ordered Al0.25Ga0.75SnSe (space group Pm) by BEEF-vdW => average DOS within approximately ±0.4 eV of the Fermi level 0.228 states/eV per atom